Simulation summary

Crystal; Space group; Case; Theory; Remark; Result
Ba2 Mo1 Na1 O6; #160; -; r2SCAN+U; -; cell volume per atom 15 Å³ per atom
Nb1 Os1 P1; #62; (210) slab; PET-MAD, on structures that it relaxed and DFT didn't; on (210), nearest to Os and P; N2 dissociation final-state energy EFS (adjacent fragments, ML potential energies and geometries) -1.30 eV
Ir3Nb (L12) at Nb richness 0.46; -; -; PBE; -; "mean surface energy ⟨γ⟩ 2.75 J/m^2; spread in work function 435 meV"
HfO2: polar orthorhombic HfO2 with 1 N added and 3 O removed, in charge state −1, structure 8e328f; -; -; PBEsol; -; energy change from the start -0.26 eV
10^17.5 cm⁻³ Cd-doped GaAs from growth at 675 °C and anion share 0.4; -; -; r2SCAN; -; "log10 of the p-type carrier density in 1/cm³ 17.44; acceptor ionisation energy 0.0278 eV; supersaturation of the dopant -0.591 eV"
trisodium vanadate; #114; -; r2SCAN; -; cell volume per atom 13 Å³ per atom
Au1 Ga1 Pt2; #129; (001) slab; r2SCAN; -; surface energy σ 1.1 J/m^2
K1 Ni2 S2; #139; (001) slab; PBE; -; workfunction 1.3 eV
C dopant in Al23Ga22B3N48; -; -; HSE (32% exact exchange); -; energy referenced to the fully relaxed bulk binaries 121 meV per cation
Ge1 La1 Rh1; #62; -; r2SCAN; -; cell volume per atom 20 Å³ per atom
TiV2C; I4/mmm; (001) surface; r2SCAN+rVV10; -; surface energy σ 2.3 J/m^2
La2 N2 S2 Ti1; #139; spin-restricted; r2SCAN; -; "mass density 5.62 g/cm3; E_coh 6.14 eV per atom"